compound  symmetry  system  method  result  experiment
SnSi2O6  C222  +1.2% uniaxial strain along [010]  PBE  calculated direct band gap 3.473 eV  -
Pd-Co-Ni compound Pd₂CoNi  #187  -  LDA  D(E) averaged from about 0.2 eV below to about 0.2 eV above EF 1.331 states/eV per atom; mean Fermi velocity ⟨vF⟩ 2.570 10⁵ m/s; spin polarisation near the Fermi level -76.32 %; maximum site-projected spin moment 1.901 μ_B  -
Cd₂Pb₈S₅Te₅  #8  -2% uniaxial strain along [100]  PBE  CBM effective mass 0.25 m0  -
HfO2  I41/amd  on the lattice of TiO2  PBE  static εr 13.2  unstrained HfO2 (phase not stated): static permittivity = 25 (bulk value)
MnP-type molybdenum monoarsenide  -  -  PBE  average volume per atom 16.5 Å³/atom  -
SbPO5  Cc  on the lattice of AsPO5  HSE06@PBE  calculated E_gap 3.35 eV  -
Y₂GeSiO₇  #8  -  rSCAN  CBM effective mass 0.49 m0  -
LiAuSb (lithium gold antimonide)  #93  -  PBEsol  average volume per atom 22.0 Å³/atom  -